Calculated properties

NaYSSe(11-20) surface in R3m, no. 160, 6.0 Å film; HSE; mean distance to the nearest neighbour 2.710 Å; distance between the film's outermost nuclei 4.335 Å; shortest distance between two atoms 2.578 Å
Au2Ag3Cu2(110) surface in Cmmm, no. 65, 12.0 Å film; r²SCAN; mean distance to the nearest neighbour 2.616 Å; distance between the film's outermost nuclei 11.17 Å; shortest distance between two atoms 2.418 Å
Np2Pt2In(100) surface in P4/mbm, no. 127, 7.6 Å film; GGA-PBEsol; mean distance to the nearest neighbour 2.822 Å; distance between the film's outermost nuclei 6.072 Å; shortest distance between two atoms 2.785 Å
PtNiO2 in R-3m, (11-20) surface, 7.1 Å film; GGA-PBEsol (remark: not the ground state); mean distance to the nearest neighbour 1.910 Å; distance between the film's outermost nuclei 5.672 Å; shortest distance between two atoms 1.882 Å
Pt2AuZn7(11-20) surface in P3m1, no. 156, 4.3 Å film; r²SCAN; mean distance to the nearest neighbour 2.514 Å; distance between the film's outermost nuclei 3.183 Å; shortest distance between two atoms 2.476 Å
ZrCoSi(100) surface in Pnma, no. 62, 9.6 Å film; r²SCAN; mean distance to the nearest neighbour 2.386 Å; distance between the film's outermost nuclei 9.033 Å; shortest distance between two atoms 2.182 Å
Cd4SnSe5(110) surface in I4/mmm, no. 139, 11.4 Å film; r²SCAN; mean distance to the nearest neighbour 2.772 Å; distance between the film's outermost nuclei 8.961 Å; shortest distance between two atoms 2.749 Å
NiAu4Zn3 in P4/mmm, (110) surface, 4.4 Å film; r²SCAN; mean distance to the nearest neighbour 2.621 Å; distance between the film's outermost nuclei 2.551 Å; shortest distance between two atoms 2.563 Å